At the optB88-vdW//rev-vdW-DF2 level, Al(C2H5)Cl(ads) → Al(C2H5)(ads) + Cl(ads) on Al/Cu-terminated η2-CuAl(001) in the b < c < a axis setting (remark: this method puts whole depositions too far uphill) shows a ΔEr (each adsorbed species calculated separately) of 0.06 eV. According to HSE06 ΔSCF on r2SCAN+rVV10 geometries, an O atom (in CH3O3S; bonded to S, and to Sn of the surface) of the adsorbed product of the step OH* + MeSO3H → O3SMe* + H2O on hydroxylated rutile SnO2(110) with 4.7 terminal and 4.7 bridging OH per nm² (adsorbate coverage of 0.78 per nm²) (remark: its lab check passed, but had no case like this; the product may have lower forms) has a binding energy Eb of the oxygen 1s level with respect to the vacuum level of the surface without adsorbates (calibrated to one measured line) of 537.39 eV and a binding energy offset of the oxygen 1s photoemission peak from the substrate's own peak of 1.36 eV. According to TASK on r2SCAN+rVV10 geometries, 2H-WS2 (P63/mmc) substitutionally doped with nitrogen to 3.7×10²⁰ cm⁻³ (1% of the sulfur sites) (layered bulk, neutral dopants in a periodic supercell, undoped r2SCAN+rVV10 lattice parameters, without SOC) (remark: not checked against measurements) has a height of the conduction valley at 0.25 of the K-to-H distance above the conduction band minimum in the pristine host of 0.023 eV and a doping-induced change in the energy of the electron valley at 0.25 along the K→H line above the conduction band edge of -0.040 eV. According to RPBE, a single Fe adatom at a triangular-microfacet step edge (B step) on the (111) face of Cu has a step-foot site energy referenced to the terrace of -0.669 eV.